| compound | system | functional | remark | activation energy of non-dissociative desorption at 250 °C (Arrhenius) [eV] | log10 of the molecular desorption rate constant in s⁻¹ at 150 °C | log10 of the molecular desorption rate constant in s⁻¹ at 250 °C | log10 of the molecular desorption rate constant in s⁻¹ at 350 °C |
|---|---|---|---|---|---|---|---|
| native cobalt oxide, modelled as wurtzite CoO(0001) with 5.7 bridging OH/nm² | HfCl4 adsorbed on a full inhibitor layer of acetylacetone (enol) (bound by Hacac + OH* → C5H7O2* + H2O; 2.8 per nm²), simulation cell cross-section 1.40 nm² | transition-state theory on rev-vdW-DF2//r²SCAN+rVV10 | not checked against measurements; this method nearly closes the oxide's gap; with estimated vibrations | 1.84 | -4.0 | 0.2 | 3.1 |